| compound | system | theory | remark | result |
|---|---|---|---|---|
| amorphous SiO$_{2}$ with a surface OH density of 4.1 nm⁻² | etch step (*O)3SiF + Cl2(g) → (*O)2SiClF + *OCl (Cl2 breaking the Si-O back bond), at the silicon atom that originally has one 1.58 Å Si-F bond and 1.60, 1.61 and 1.63 Å Si-O bonds, losing the 1.63 Å bond, 1.45 nm² per cell | r2SCAN+rVV10 | one patch of a glass that a learned potential made; one site of one small amorphous model; the reference surface relaxed to a lower form; the surface is metastable, as it has a lower form | slab HOMO energy vs. vacuum before the reaction step -8.31 eV; position of the slab's lowest empty level prior to reaction, with the vacuum level set to zero -2.09 eV; change in surface-normal dipole per cell with products adsorbed vs. the pre-reaction surface (outward positive) 0.29 e Å |
| F-terminated Si(110) (one F per surface Si atom) | etch step (*Si)(*SiF)2SiF + H2O(g) + H2O(g) → (*Si)(*SiF)2Si(OH) + HF(g) + H2O(g) (H2O replacing F, with a second H2O as the proton's relay), simulation box with 1.25 nm² in-plane area | r2SCAN+rVV10 | its k-points omit Γ, so the gap may be too wide | slab HOMO energy vs. vacuum before the reaction step -7.02 eV; position of the slab's lowest empty level prior to reaction, with the vacuum level set to zero -5.02 eV; slab HOMO energy vs. vacuum after reaction, with any gas-phase product removed -6.89 eV |